DFT results

HSE06 hybrid DFT run on Cr3RhN [Pm-3m, No. 221] finished: calculated energy band gap = 0.00 eV
r2SCAN meta-GGA run on CuGaSnSe4 [I-4, No. 82] finished: shear modulus μ = 23 GPa, Young modulus = 58 GPa
HSE06 hybrid DFT run on Lu2MnTiO6 [P2_1/c, No. 14] finished: highest magnetic moment on any atom = 4.16 Bohr magnetons, magnetisation μ0M = 0.00 T, lowest energy among non-FM spin configurations, referenced to FM = -3 meV per magnetic atom
r2SCAN+D4 run on LaCCl [C2/m, No. 12] finished: K0 = 28 GPa
r2SCAN meta-GGA run on CuAs2 [C2/c, No. 15] finished: shear modulus μ = 33 GPa, Young modulus = 86 GPa
r2SCAN meta-GGA run on antifluorite dipotassium monoxide finished: magnetic moment per atom = 0.00 Bohr magnetons per atom
the study of a defect (r2SCAN, against HSE06's band edges) run on ordered LiTa0.25Nb0.75O3 [R3, No. 146], vanadium on the tantalum site finished: ΔHf of the defect at EF = E_VBM + Eg/2 in its most favorable growth limit = 0.54 eV
r2SCAN meta-GGA run on Pd5Se4 [P2_1/c, No. 14] finished: average volume per atom = 18.8 A^3/atom
r2SCAN meta-GGA run on rutile germanium(IV) oxide, (110)-oriented surface finished: surface energy per unit area = 1.20 J m⁻²
r2SCAN+rVV10 run on Bi3TeS6 [P2_1/m, No. 11], (10-2)-oriented surface finished: surface energy per unit area = 0.27 J m⁻²
HSE06 hybrid DFT run on BaLaCuTe3 [Pnma] finished: calculated direct gap Eg^dir = 1.37 eV, calculated E_gap with SO coupling = 1.12 eV
r2SCAN+rVV10 run on ordered CdTe0.2Se0.8 [I-4, No. 82], V_Se[0] center, Se-rich chemical potentials finished: energy of formation = 2.90 eV